Ta₂V₃CN₄ (I4/mmm); PET-MAD-S 1.6 (machine-learned potential); formation energy: -1.02 eV per atom
NbSiC2 (R3m); GGA-PBEsol; formation energy: 0.12 eV per atom
m-HfO₂; SevenNet-0 (machine-learned potential); formation energy: -3.59 eV per atom [experiment: formation enthalpy = -1144.7 kJ/mol (monoclinic, 298 K)]
GaAlNAs (P3m1); GGA-PBEsol; formation energy: -0.26 eV per atom
GeSSe (Cc); r²SCAN (remark: doubtful: it includes the strain energy of another functional's geometry); formation energy: -0.36 eV per atom
BiSb₃Se₃Te₃ (Cm); PBEsol+D3(BJ) (remark: doubtful: it includes the strain energy of another functional's geometry); formation energy: -0.18 eV per atom
Sc₂InGaO₆ (R3); GGA-PBEsol; formation energy: -2.69 eV per atom
SrAg₂Au₃ (Cmmm); PET-OMAD-S (machine-learned potential); formation energy: -0.36 eV per atom